r²SCAN+rVV10 predicts that monoclinic AmSe2Cl2 [No. 12] has a net moment of 0.0 μB per atom.
DFT-r2SCAN gives tetragonal NbFe4Si2 [No. 136] a net moment of 1.3 μB per atom.